Crystal	System	Functional	Remark	lg(kf/s⁻¹) at 200 °C, site-normalised, unit coverages	lg(kf/s⁻¹) at 300 °C, site-normalised, unit coverages	lg(kf/s⁻¹) at 400 °C, site-normalised, unit coverages
elementary step Me-amd_ads + H2O2_ads → HMe-amd_ads + OOH_ads on the (111) facet of Ni	HMe-amd: N,N'-dimethylacetamidine, Me-amd: N,N'-dimethylacetamidinate	harmonic transition-state theory on rev-vdW-DF2	this method missed its lab check on barriers; a reactant or product has no intact minimum	12.1	12.0	12.0